{"compound": "a-Si3N4 with 4.3 NH2/nm² and 4.3 NH/nm²", "system": "reaction BuCCH → C6H9* + H* (by C-H scission, opening one of the surface's Si-N bonds; BuCCH = 1-hexyne), 1.16 nm² cell, gas at 10 Pa", "method": "transition-state theory on HSE06-D3(BJ)//r2SCAN+rVV10", "remark": "r2SCAN+rVV10 missed its lab check on sticking probabilities; its edge-sharing tetrahedra may be unusually reactive; one patch of a glass that a learned potential made; the slab has a lower form", "activation energy of the reaction from the adsorbed state, from the local Arrhenius slope at 250 °C [eV]": 1.56, "log10(k/s⁻¹) from the adsorbed state at 250 °C": -3.0, "log10 of the back-reaction rate constant in s⁻¹ at 250 °C": 0.7, "log10 of the forward rate per site in s⁻¹ at 250 °C, ignoring the reverse reaction": -8.4}
{"compound": "CH2C(C)O* dissociation into CH2CO* and C* on Pt(111)", "method": "harmonic transition-state theory on r2SCAN+rVV10//rev-vdW-DF2", "remark": "the same calculation in rev-vdW-DF2 missed its lab check on barriers", "log10 of the forward rate constant in s⁻¹ at 200 °C": 6.6, "log10 of the forward rate constant in s⁻¹ at 300 °C": 7.7, "log10 of the forward rate constant in s⁻¹ at 400 °C": 8.5, "log10 of the reverse rate constant in s⁻¹ at 300 °C, per site at unit coverages": 2.9}
{"compound": "CHC adsorbed on the Ir(111) surface", "method": "r2SCAN+rVV10//rev-vdW-DF2", "remark": "the same calculation in rev-vdW-DF2 missed its lab check", "reaction energy of formation from gaseous CH4 and gaseous H2 [eV]": 2.61}
{"compound": "monoclinic HfO2(010) between Pt(111) electrodes", "system": "Pt atom (bonded to 9 Pt at 2.66 to 2.87 Å; in the electrode's outer plane) in a stack", "method": "r²SCAN", "remark": "one small model of the interface", "Bader atomic charge Q_B(Pt) in the electronic ground state [e]": -0.06}
{"compound": "bare tetragonal W2N(001), of the β-Mo2N type", "method": "r2SCAN+rVV10", "remark": "the surface is metastable, as it has a lower form", "E_vac − E_F [eV]": 3.88}
{"compound": "Mg/Hf co-doped rocksalt GaN with 25% Mg and 25% Hf on the cation sites", "system": "stress-free, one quasi-random Ga24Mg12Hf12N48 cell", "method": "r2SCAN+rVV10", "remark": "not checked against measurements", "lattice constant a [Å]": 4.348}
{"compound": "gaseous GeCl2(OAc)", "system": "name: (acetato)dichlorogermanium", "method": "ωB97M-V//ωB97X-D3(BJ)", "remark": "not checked against measurements", "ionization energy (adiabatic) [eV]": 7.16}
{"compound": "rutile titanium dioxide", "system": "substitutional Ni impurity at the Ti site (Ni_Ti)", "method": "r2SCAN with HSE06 band edges", "remark": "this method missed its lab check on levels", "zero-phonon line (ZPL) for electron capture at q = -1 [eV]": 2.11, "lattice relaxation energy for electron capture by the -1 charge state [eV]": 0.97, "mean energy of the phonons coupled to electron capture by a center of charge -1 [meV]": 74, "lower limit of the Huang-Rhys parameter for electron capture at q = -1": 13.1, "classical CC-diagram barrier to nonradiative electron trapping by a defect of charge -1 [eV]": 0.34, "full width at half maximum of the emission band at room temperature for electron capture at charge -1 [eV]": 0.67}
{"compound": "amorphous Ta2O5 surface with an OH density of 4.7 nm⁻²", "system": "reaction O-H* + MoCl5 → O-MoCl4* + HCl at a full inhibitor layer of aniline (bound by aniline + OH* → C6H6N* + H2O; 3.9 per nm²), less one molecule per cell,, 1.27 nm² cell", "method": "HSE06-D3(BJ)//r2SCAN+rVV10", "remark": "not checked against measurements; one patch of a glass that a learned potential made; the adsorbed precursor is ionized, so this holds only at about one per cell; the slab has a lower form", "transition-state energy relative to the adsorbed state [eV]": 0.71}
{"compound": "diamond-cubic Ge", "space_group": "Fd-3m", "system": "La on Ge's site", "method": "r²SCAN", "d_NN(La–Ge) at q = +1 [Å]": 2.80, "magnitude of the La displacement from its lattice site for defect charge +1 [Å]": 1.28, "d_NN(La–Ge) at q = 0 [Å]": 2.82, "magnitude of the La displacement from its lattice site for defect charge 0 [Å]": 1.25, "d_NN(La–Ge) at q = -1 [Å]": 2.81, "magnitude of the La displacement from its lattice site for defect charge -1 [Å]": 1.24}
{"compound": "Sb on Sn's site beside a vacancy of S in free-standing monolayer 1T-SnS2", "method": "HSE06", "remark": "such sites, shapes and spins missed their lab check", "total magnetic moment (spin only) in charge state 0 [Bohr magnetons]": 1, "minimum Sb–S distance for defect charge 0 [Å]": 2.50, "net Bader charge of Sb in the 0 charge state [e]": 1.27, "total magnetic moment (spin only) in charge state -1 [Bohr magnetons]": 0.0, "minimum Sb–S distance for defect charge -1 [Å]": 2.52, "net Bader charge of Sb in the -1 charge state [e]": 1.27}
{"compound": "polar orthorhombic (Pca21) Hf0.5Zr0.5O2 with Si on 6.25% of the cation sites", "system": "clamped to the polar phase's (111) plane at -1% biaxial strain, in its own lowest orientation, one quasi-random Hf15Zr15Si2O64 cell", "method": "r2SCAN+rVV10", "average volume per cation [Å^3]": 33.05, "average anion off-centring along the polar direction, relative to the fluorite sites [Å]": 0.223, "σ_∥ (mean in-plane stress, tensile positive) [GPa]": -3.0}
{"compound": "gas-phase Ru(C4H6)⁺ production via e⁻ + Ru(C6H6)(C4H6) → Ru(C4H6)⁺ + C6H6 + 2e⁻", "system": "ligand: butadiene", "method": "ωB97M-V//ωB97X-D3(BJ)", "remark": "not checked against measurements", "thermochemical threshold at 0 K [eV]": 9.26}
{"compound": "otherwise hydrogen-covered silicon (110) face", "system": "band of the symmetric Si-Cl stretch of Cl bonded to Si (mixed with the Si-Si stretch of SiH bonded to two Cl and Si; one mode per cell) at the reacting site after the step SiHCl3(g) → SiHCl2* + Cl* (at two bonded surface atoms (bare Si and bare Si)), 1.3 nm² cell", "method": "GGA-PBEsol", "remark": "not checked against measurements; the product may have lower forms; rough, from few k-points", "per-cell infrared absorption intensity summed over x and y in the surface plane [km/mol]": 8.8}
{"compound": "Ru(PF3)5 adsorbed on the Ru(0001) surface", "method": "RPBE//rev-vdW-DF2", "remark": "the same calculation in rev-vdW-DF2 missed its lab check", "E_ad (negative = bound) [eV]": 0.42, "formation energy (reference phases: Ru(s), HF(g), PH3(g), H2(g)) [eV]": -6.25}
{"compound": "TS2 for Si–N bond cleavage in Si(NH2)3–NH2 (silicon nitride cluster model) by H2F3⁻ in water", "system": "3 further explicit waters, etchant at 1 mol/L, associative path; at this point: Si-N breaks and H transfer", "method": "B3LYP-D4/C-PCM", "Si–N(leaving group) distance [Å]": 2.981, "unsigned wavenumber of the imaginary mode [cm-1]": 94}
{"compound": "hydrogen interstitial (H_i) in a-In-Ga-Zn-O with In:Ga:Zn = 1:1:2", "system": "162-atom sample no. 7", "method": "DD-PBE0 + transition-state theory with r2SCAN prefactors", "remark": "a learned potential made the glass; the activation energy is too high, to judge by measurements; corrected for the glass's own relaxation", "log10(D [cm²/s]) (q = +1, T = 100 °C)": -18.1, "log10(D [cm²/s]) (q = +1, T = 200 °C)": -14.5, "log10(D [cm²/s]) (q = +1, T = 300 °C)": -12.1, "log10(D [cm²/s]) (q = +1, T = 400 °C)": -10.5}
{"compound": "isobutene adsorbed on hydroxylated α-Al2O3(0001), with 15.3 bridging OH per nm²", "system": "coverage 0.73 per nm², intact", "method": "rev-vdW-DF2//r2SCAN+rVV10", "remark": "not checked against measurements", "energy of adsorption, negative when adsorption is favorable [eV]": -0.45}
{"compound": "bilayer of α-In2Se3 (fourfold side up) on α-In2Se3 (fourfold side down) midway between AbBcA BaCcB and AbBcA CbAaC stacking", "system": "at -4% biaxial strain, sites lettered from the bottom, anions in capitals", "method": "LDA", "remark": "not checked against measurements; a layer's own planes slip at some shifts, so it may keep its form only by symmetry", "energy measured from that of the AbBcA BaCcB stacking sequence [meV per unit cell]": 18.63, "vdW gap d_vdW (atomic plane to atomic plane) [Å]": 3.017}
{"compound": "gas-phase reaction SiCl(CH3)3 + cyclo[OSiH2OSiH2OSiH2] → Si(CH3)3(OSiH2OSiH2OSiH2Cl)", "system": "second reactant: a molecular model of a siloxane ring of three Si; surface modeled: silica", "method": "ωB97X-D3(BJ)", "ΔS_r(T = 298 K, P = 1 bar) [J/(mol K)]": -138.7, "ΔZPVE from reactants to products [kJ mol⁻¹]": 2.1}
{"compound": "ionizing collision of an electron with a free MnH(CO)3 molecule producing Mn(CO)3 + H⁺ + 2e", "method": "PBE0-D3(BJ)//ωB97X-D3(BJ)", "remark": "not checked against measurements; a ground state's spin is unsure", "thermochemical threshold at 0 K [eV]": 16.03}
{"compound": "a-Si2N2O", "system": "reaction Si-N + HBr → Si-Br + H-N of one molecule with one Si-N bond, at one 1.72 Å bond picked for a low transition state, with the attacked Si bonded to 1 O and 3 N, and the leaving N to 3 Si at angles of 87° and 122° to the bond, in the product", "method": "r2SCAN+rVV10", "remark": "a learned potential made the glass; the attacked bond doesn't fully break", "Bader charge on Si at the site of attack [e]": 3.05, "net atomic charge of the leaving N from Bader analysis [e]": -2.01, "Bader charge q of the Br from the incoming molecule [e]": -0.66, "QTAIM charge of the transferred H atom [e]": 0.44}
{"compound": "SiCl2F2(ads) → SiCl2F(ads) + F(ads) on NiSi(111) with mixed Ni/Si termination", "method": "harmonic transition-state theory on rev-vdW-DF2", "remark": "this method missed its lab check on barriers; the saddle is mainly another motion than the bond's breaking", "log10 of the forward rate constant in s⁻¹ at 200 °C": 4.4, "log10 of the forward rate constant in s⁻¹ at 300 °C": 5.7, "log10 of the forward rate constant in s⁻¹ at 400 °C": 6.7, "log10 of the reverse rate constant in s⁻¹ at 300 °C, per site at unit coverages": -4.3, "log10 of the reaction probability per gas-surface collision at 300 °C": -7.7}
{"compound": "one H2O molecule on free-standing monolayer h-BN with a six-atom hole (one ring) whose 6 rim atoms each carry one H", "system": "at the transition state for passing through", "method": "HSE06-D3(BJ) on r2SCAN+rVV10 geometries", "computed band gap at Γ for a periodic sheet of 72 atoms [eV]": 5.46}